Al1 Co1 O3 in R-3, No. 148 / DFT-PBEsol (remark: doubtful) / reciprocal of the direction-averaged inverse hole effective mass 4.361 m₀
Mo1 O6 W1 in Pm, No. 6, +3.6% (001) biaxial strain / optB88-vdW (remark: doubtful) / reciprocal of the direction-averaged inverse hole effective mass 2.308 m₀
In1 Li1 S2 in Pmmm, No. 47 / DFT-PBE / reciprocal of the direction-averaged inverse hole effective mass 0.543 m₀
La1 Na1 O6 Ti2 in P4/mmm, No. 123 / PBE+U (remark: doubtful) / reciprocal of the direction-averaged inverse hole effective mass 1.504 m₀
Ba1 Hg1 O2 in R-3m, No. 166 / DFT-PBE (remark: doubtful) / reciprocal of the direction-averaged inverse hole effective mass 1.404 m₀
Al3 As2 In1 P2 in P3m1, No. 156, cell parameters taken from GaAl3P2As2 / optB88-vdW / reciprocal of the direction-averaged inverse hole effective mass 0.272 m₀
karrooite (MgTi2O5) in Cmcm, No. 63, ε_biax = +2% in the (100) plane, all other strains zero / DFT-PBE (remark: doubtful) / reciprocal of the direction-averaged inverse hole effective mass 1.141 m₀
trigonal Li2ZrF6, +0.5% (0001) biaxial strain / SCAN (remark: doubtful) / reciprocal of the direction-averaged inverse hole effective mass 2.190 m₀
Cl1 H1 Li2 O1 in Pnma, No. 62, ε_biax = +2.4% in the (001) plane, all other strains zero / DFT-PBEsol (remark: doubtful) / reciprocal of the direction-averaged inverse hole effective mass 4.759 m₀
Al2 Ga1 In1 N4 in P3m1, No. 156 / DFT-PBE / reciprocal of the direction-averaged inverse hole effective mass 0.626 m₀
O4 Ti1 Zr1 in I-4m2, No. 119, -1% (001) biaxial strain / DFT (LDA) (remark: doubtful) / reciprocal of the direction-averaged inverse hole effective mass 2.866 m₀
Ba2 La1 O6 Ta1 in R-3, No. 148, ε_biax = +4.5% in the (0001) plane, all other strains zero / DFT-PBE (remark: doubtful) / reciprocal of the direction-averaged inverse hole effective mass 2.787 m₀
Mg1 S1 Se1 Zn1 in Pmm2, No. 25, +2% [001] uniaxial strain, lateral dimensions fixed / PBEsol+SOC / reciprocal of the direction-averaged inverse hole effective mass 0.404 m₀
InY2AlN4 in P3m1, +1% biaxial strain in the (0001) plane, other dimensions held / DFT-PBEsol (remark: doubtful) / reciprocal of the direction-averaged inverse hole effective mass 1.868 m₀
Pb5 S1 Te4 in I4/mmm, No. 139, under 1 GPa / SCAN / reciprocal of the direction-averaged inverse hole effective mass 0.117 m₀
B7 In1 N8 in Cmm2, No. 35, under 4 GPa / GFN1-xTB (tight binding) (remark: doubtful) / reciprocal of the direction-averaged inverse hole effective mass 0.787 m₀
marcasite-type FeSe2 in Pnnm / DFT-r2SCAN (remark: doubtful) / reciprocal of the direction-averaged inverse hole effective mass 0.667 m₀
ZrSe2, sheet / DFT-PBEsol / reciprocal of the direction-averaged inverse hole effective mass 0.162 m₀
MgCdHgSe3 in P3m1, +0.8% biaxial strain in the (11-20) plane / DFT-PBEsol (remark: doubtful: the gap is so narrow that the bands may be inverted) / reciprocal of the direction-averaged inverse hole effective mass 0.086 m₀
defect chalcopyrite CdAl2Te4 in I-4, -3% biaxial strain in the (001) plane / DFT (LDA) / reciprocal of the direction-averaged inverse hole effective mass 0.254 m₀ / ΔE vs. the undeformed cell 8.024 meV atom⁻¹ / mean biaxial stress (tension positive) -1.463 GPa
Cl1 F1 Rb2 in P4/mmm, No. 123 / DFT-PBE (remark: doubtful) / reciprocal of the direction-averaged inverse hole effective mass 4.384 m₀
Ga2 In1 O6 Y1 in R3, No. 146 / DFT-PBEsol (remark: doubtful) / reciprocal of the direction-averaged inverse hole effective mass 3.073 m₀
Al7 As5 P1 Sb1 in R3m, No. 160 / DFT (LDA) / reciprocal of the direction-averaged inverse hole effective mass 0.302 m₀
In2 N4 Sc1 Y1 in Cm, No. 8, applied [001]–[010] shear of +3% / GLLB-SC (remark: doubtful) / reciprocal of the direction-averaged inverse hole effective mass 0.639 m₀